Computed values

formula	space group	functional	calculated band gap [eV]
hexagonal In₂AlN₃	P6₃mc, No. 186	PBEsol	0.45